DFT results

At the r²SCAN level, NbV2S (space group Cmcm, #63) shows a B0 of 214 GPa.

At the r²SCAN level, the (1-10) surface of Li4Ta3TeO12 (space group P1) shows a surface energy per unit area of 0.7 J/m^2.

At the r²SCAN level, the (101) surface plane of CuZn2GaTe4 (space group I-42m, #121) shows a surface energy per unit area of 0.4 J/m^2.

At the GGA-PBEsol level, Y4AgHg3 (space group I4/mmm, #139) shows a shear modulus of elasticity of 29 GPa and a modulus of elasticity in tension of 78 GPa.